Calculated properties

hybrid DFT (HSE06) gives VNb3 (space group Fm-3m) (remark: doubtful: it includes the strain energy of another functional's geometry) a formation energy per atom of 0.07 eV per atom.

hybrid DFT (HSE06) gives GaBi₃SeTe₅ (space group Pm, No. 6) (remark: doubtful: it includes the strain energy of another functional's geometry) a formation energy per atom of -0.27 eV per atom.

r2SCAN+SOC gives Ge₅S₂Se₃ (space group R-3m, No. 166) (remark: doubtful: it includes the strain energy of another functional's geometry) a formation energy per atom of -0.14 eV per atom.

DFT (LDA) gives D022 TaNi₃ a formation energy per atom of -0.41 eV per atom.

SevenNet-l3i5 (machine-learned potential) predicts that KAg₂PS₄ (space group I-42m, No. 121) has a formation energy per atom of -0.50 eV per atom.

BEEF-vdW gives C₂HgN₂S₂ (space group P2₁/c, No. 14) a formation energy per atom of 0.22 eV per atom. As measured, C2HgN2S2 (C2/m) has a formation enthalpy of 200.8 kJ/mol, or 0.2973 eV/atom (298.15 K).

TPSS predicts that the Mg-Sc-Zr compound MgSc₄Zr (space group P4/mmm, No. 123) (remark: doubtful: it includes the strain energy of another functional's geometry) has a formation energy per atom of 0.01 eV per atom.

OFR2 gives the Zr-Sc-Ag compound Zr₃ScAg₄ (space group I4mm, No. 107) a formation energy per atom of -0.16 eV per atom.

DFT (r2SCAN) gives CdZn₅S₄Te₂ (space group Cm, No. 8) a formation energy per atom of -0.77 eV per atom.

optPBE-vdW predicts that Cd₂HgSeTe₂ (space group C2, No. 5) has a formation energy per atom of -0.30 eV per atom.

DFT (LDA) predicts that Rb2NaLiBr4 (space group P4mm) has a formation energy per atom of -1.98 eV per atom.

RPA@r2SCAN predicts that sodium cadmium iridium hydride (NaCdIrH₆) (space group F-43m, No. 216) has a formation energy per atom of -0.18 eV per atom.